Computed values

amorphous InGaZnO_x (In/Ga/Zn molar ratio 1/3/2), O atom (neighbours Ga at 1.93 Å (which has 5 O), In at 2.11 Å (5 O), Ga at 2.15 Å (5 O); 2.47 Å from the defect) at an O vacancy with one H 4.2 Å away (charge 0; as H on metal; the missing O was bonded to 2 In and 1 Ga; the metals nearest to the vacant site are Ga at 1.9 Å, Zn at 1.9 Å, Zn at 2.3 Å, In at 3.1 Å and Ga at 3.8 Å) by HSE06 on r2SCAN geometries (remark: not checked against measurements; a learned potential made the glass; this form is never the stable one in HSE06) => ¹⁷O Fermi contact term -25.5 MHz, ¹⁷O hyperfine principal value (smallest in magnitude) -20.4 MHz, ¹⁷O hyperfine coupling Ayy (intermediate-magnitude principal value) -20.7 MHz, largest-magnitude principal component of the oxygen-17 hyperfine interaction -35.6 MHz
a single Hf adatom at a close-packed step of V(110) by transition-state theory on r2SCAN+rVV10 with PBEsol's prefactor (remark: this method missed its lab check on barriers; the program warned about an electronic state) => hopping rate per path along the step edge, at its foot, at 25 °C 190000 s⁻¹, hopping rate per path along the step edge, at its foot, at 100 °C 4.7e+06 s⁻¹, hopping rate per path along the step edge, at its foot, at 250 °C 1.8e+08 s⁻¹, hopping rate per path along the step edge, at its foot, at 400 °C 1.4e+09 s⁻¹
rutile TiO2 (P42/mnm), complex formed by Mg on the Ti site and Mg on the Ti site, charge -1, spin 1/2, about C1 symmetry, nucleus: O with 3 Ti at 1.91 to 2.05 Å, 2.94 Å from the atom with the most spin by PBEsol on HSE06 geometries (remark: this charge is never the stable one) => isotropic ¹⁷O HFCC -3.55 MHz, axial component of the ¹⁷O hyperfine tensor, (A∥ − A_iso)/2 -7.36 MHz, eQV_zz/h at the ¹⁷O nucleus 1.44 MHz, site spin magnetisation (Voronoi-cell integration) 0.045 electrons
fluorine-terminated m-HfO2(001) with a bridging F density of 7.6 nm⁻², C atom (bonded to H and 2 O) of intact adsorbed HCOOH, coverage 0.95 per nm² by HSE06 ΔSCF on r2SCAN+rVV10 geometries (remark: its lab check passed, but had no case like this; one of several forms of this termination; the surface is metastable, as it has a lower form; less sure, as electrons probably drifted into a level that the hole pulls down) => EB(C 1s) (adsorbate-free surface E_vac = 0, calibrated to one experimental line) 295.61 eV
(2×1)-reconstructed Ge(100) surface with each dimer atom capped by a single F, etch step (*Ge)GeF3 + F2(g) → *GeF + GeF4(g) (F2 breaking the last Ge-Ge back bond; once the site has reacted with 2 F2), 1.28 nm² cell by r2SCAN+rVV10 (remark: its k-points omit Γ, so the gap may be too wide) => computed band gap of the thin slab before the reaction step, including surface states 1.44 eV
a-InZnO (In:Zn = 1:3), In atom (bonded to 6 O at 2.07 to 2.33 Å), defect-free, quenched sample 5 by r2SCAN with semicore states (remark: such values missed their lab check, which had only other elements; a learned potential made the glass) => indium-115 quadrupolar coupling C_Q -170 MHz
N on Si's site with added H near the SiO2/Si(001) interface, model 2, 3.1 Å into the Si from interface 1 by HSE (remark: one site in one model; not checked against measurements) => passivation energy relative to H2 molecules (negative if exothermic) with the Fermi level at Si midgap -0.87 eV
nitrogen segregated at the Cu(111)∥Al-terminated wz-AlN(0001) coincidence interface, one solute atom per 0.72 nm², matched at 13:9 surface cells, rotated by 13.9°, AlN strained by -2.2% and -2.2% by r²SCAN (remark: not checked against measurements; an idealized interface, with no sites tried inside the AlN) => solute trapping energy at the most stable trap site relative to an interstitial site in bulk Cu, negative if trapped -1.82 eV
gaseous NiHI, name: hydridoiodonickel by binary-encounter-Bethe (BEB) theory on G0W0 levels//ωB97X-D3(BJ) (remark: not checked against measurements) => Maxwellian-averaged ionization rate coefficient at an electron temperature of 2 eV 4.6e-16 m³/s, Maxwellian-averaged ionization rate coefficient at an electron temperature of 3 eV 3.3e-15 m³/s, Maxwellian-averaged ionization rate coefficient at an electron temperature of 5 eV 1.8e-14 m³/s, Maxwellian-averaged ionization rate coefficient at an electron temperature of 10 eV 7.9e-14 m³/s
Au (Fm-3m), Co solute by PBEsol on r2SCAN geometries (remark: the same calculation in r2SCAN missed its lab check on differences between solutes) => activation energy for vacancy-mediated diffusion at equilibrium, referenced to the most stable site 1.55 eV
amorphous InGaZnO_x (In/Ga/Zn molar ratio 2/3/1), Zn atom (bonded to 4 O; 2.84 Å from the defect) at an O vacancy holding one H (charge +1; as H on metal; the missing O was bonded to 1 In, 2 Ga and 1 Zn; nearest metals Ga at 1.8 Å, Zn at 2.2 Å, In at 2.4 Å, Ga at 3.1 Å and Zn at 3.5 Å) by LAK on r2SCAN geometries (remark: such values missed their lab check; a learned potential made the glass; includes a lasting rearrangement of the glass) => C_Q(⁶⁷Zn) -22.7 MHz
zircon (ZrSiO4), complex formed by N on the O site and N on the O site, charge +1, spin 1/2, about C1 symmetry, nucleus: Si with 3 O at 1.62 Å and 1 N at 1.77 Å, 2.57 Å from the atom with the most spin by PBEsol on HSE06 geometries (remark: a lower, rearranged state exists) => site spin magnetisation (Voronoi-cell integration) 0.026 electrons
amorphous InGaZnO_x (In/Ga/Zn molar ratio 1/3/6), Zn atom (bonded to 4 O; 3.09 Å from the defect) at interstitial H (charge -1; as H on metal; nearest metals Zn at 1.7 Å, Zn at 1.9 Å, Zn at 2.0 Å, Zn at 3.1 Å and Zn at 3.4 Å) by LAK on r2SCAN geometries (remark: such values missed their lab check; a learned potential made the glass; usually not the lowest form at this charge; includes a lasting rearrangement of the glass) => C_Q(⁶⁷Zn) -22.4 MHz
a-HfO2/a-Al2O3 stack, O atom (bonded to 4 Hf at 2.11 to 2.53 Å; 4.5 Å from the defect's centre; 3.4 Å into the amorphous HfO2 from the other interface) at an O vacancy (charge +2; 4.1 Å into the amorphous HfO2 from the interface) in a stack by r2SCAN ΔSCF on HSE06 geometries (remark: atoms' shifts narrowly missed their lab check; one small model of the interface) => O 1s binding energy shift with respect to the same atom without the defect 0.33 eV
magnesium interstitial in amorphous Zn2SiO4, charge 0, mean over cells' lowest sites by PBEsol on r2SCAN geometries (remark: not checked against measurements; a learned potential made the glass; charge or spin leaves the guest in some cells) => dissolution energy relative to bulk Mg -2.38 eV, solution energy relative to a free Mg atom -4.09 eV
vapor-phase conversion of HfI4 and SiCl3 into HfI3 and SiCl3I by an abstraction mechanism by transition-state theory with Eckart tunneling on r2SCAN-D4//ωB97X-D3(BJ) (remark: not checked against measurements; part of the path wasn't followed, so the barrier may be higher; strong spin-orbit coupling is left out) => log10 of the high-pressure-limit rate constant (cm³ molecule⁻¹ s⁻¹) at 100 °C -17.5, log10 of the high-pressure-limit rate constant (cm³ molecule⁻¹ s⁻¹) at 200 °C -16.7, log10 of the high-pressure-limit rate constant (cm³ molecule⁻¹ s⁻¹) at 300 °C -16.3, log10 of the high-pressure-limit rate constant (cm³ molecule⁻¹ s⁻¹) at 400 °C -16.0
polar orthorhombic (Pca21) ZrO2 with Mg on 3.12% of the cation sites, compensating vacancies on 1.56% of the O sites and uncompensated vacancies on 3.12% of the O sites, stress-free, one quasi-random Zr31MgO61 cell, single domain, axis 1 the long one and 3 along the polarization as counted from fluorite by r²SCAN (remark: not checked against measurements) => C11 314 GPa, C22 365 GPa, C33 362 GPa, C23 120 GPa, C13 96 GPa, C12 122 GPa
aqueous conversion of [Sr(HSO4)(H2O)7]⁺ (square antiprismatic, singlet, ligand bound by 1 sulfuryl O, protonated at sulfuryl O) to [Sr(HSO4)(H2O)6]⁺ (dodecahedral, singlet, ligand bound by 2 sulfuryl O, protonated at sulfuryl O), balanced by liquid water; ligand, in any protonation state: sulfate by PBE0-D3(BJ)/SMD//B3LYP-D4 with no outer waters (remark: not checked against measurements) => standard free energy change ΔG° at 25 °C 3.7 kJ/mol
luzonite-type Ga3AlAs4, Fe on the Ga site, an ordered alloy by r2SCAN with HSE06 band edges (remark: this method missed its lab check on levels) => zero-phonon line (ZPL) for electron capture at q = 0 0.89 eV, dFC (electron capture, initial charge state 0) 0.09 eV, full width at half maximum of the emission band at room temperature for electron capture at charge 0 0.16 eV
reaction Ti(N(CH3)2)2Cl2* → Ti(CH3NCH2)(N(CH3)2)Cl2* + H* on Si-terminated C54-TiSi2(111) precovered with 8.8 Cl per nm², 1.36 nm² cell by harmonic transition-state theory on RPBE//rev-vdW-DF2 (remark: the surface itself rearranges; the layer rearranges into a lower form than its reference; the barrier may be too high, as the path starts above the reactants' lowest state; counts from the reactant's rearranged layer; the top may be too high, as its layer is in a higher form than the reactant's; the search may have missed a lower arrangement of the layer; may include a further rebuilding of the surface; may be too fast, as any rise to the separated fragments isn't counted; the reactant is unbound in this method, so this means little) => log10(kf/s⁻¹) at 200 °C -10.4, log10(kf/s⁻¹) at 300 °C -6.5, log10(kf/s⁻¹) at 400 °C -3.7
bare Ru(0001) slab, N atom (in C2H6N; bonded to 2 C, and to 2 Ru of the surface) of the adsorbed product of the step Ta(NMe2)5 → Ta(NMe2)4* + NMe2*, coverage 0.99 per nm² by r2SCAN ΔSCF on r2SCAN+rVV10 geometries (remark: not checked against measurements; the product may have lower forms) => core-level N 1s binding-energy shift (relative to N bonded to 2 C and Ta in gaseous Ta(NMe2)5, a mean over 5 such atoms, after adding the adsorbate-free surface's work function) 0.75 eV, initial-state part of the N 1s shift (relative to N bonded to 2 C and Ta in gaseous Ta(NMe2)5, a mean over 5 such atoms, after adding the adsorbate-free surface's work function) 3.12 eV, final-state (screening) part of the N 1s shift (relative to N bonded to 2 C and Ta in gaseous Ta(NMe2)5, a mean over 5 such atoms, after adding the adsorbate-free surface's work function) -2.37 eV
the aqueous cleavage of the Ta-O bond of TaO(OH)2-OTaO(OH)2 (a cluster model of Ta2O5) by HF, 3 further explicit waters, etchant at 1 mol/L, a path on which the metal first binds the new group by LC-ωPBE-D3(BJ)/SMD//B3LYP-D4 (remark: this method missed its lab check; the metal has fewer neighbors than in many solids, so may react far more easily than its film; the metal may hold too few waters; ωB97M-V's barriers on metals are below measured ones; forms with a further bridge, which can be much lower, were left out) => activation free energy at 25 °C (largest rise from the reactants or any earlier minimum) 72.1 kJ/mol, base-10 logarithm of the per-bond Eyring rate in s⁻¹ at 25 °C and an etchant concentration of 1 mol L⁻¹ 0.2
a-InGaO (In:Ga = 2:1), Ga atom (bonded to 4 O at 1.80 to 1.92 Å), defect-free, quenched sample 7 by r2SCAN with semicore states (remark: such values missed their lab check; a learned potential made the glass) => ⁷¹Ga quadrupole coupling C_Q (eQV_zz/h) -15.3 MHz
α-cristobalite SiO2(101) with 4.9 single silanols per nm², reaction O-AlEt(OH)* + H2O → O-Al(OH)2* + C2H6 (co-reactant's ligand exchange; following O-H* + AlEt3 → O-AlEt2* + C2H6 and then O-AlEt2* + H2O → O-AlEt(OH)* + C2H6; the grafted Al is bonded to one O and one OH of the surface), 1.63 nm² cell by RPBE//r2SCAN+rVV10 (remark: r2SCAN+rVV10 missed its lab check on barriers) => activation energy Ea measured from the adsorbed state 1.46 eV, energy of the transition state with respect to the infinitely separated reactants 0.65 eV, transition-state energy relative to the adsorbed products 2.06 eV